Calculated properties

Crystal; Space group; System; Method; Near-Fermi-level density of states (DOS, window half-width ≈ 0.2 eV) [states/eV per atom]
Mg4Ag5Bi; P4/mmm; (110) slab, film thickness 7.1 Å; DFT (LDA); 0.354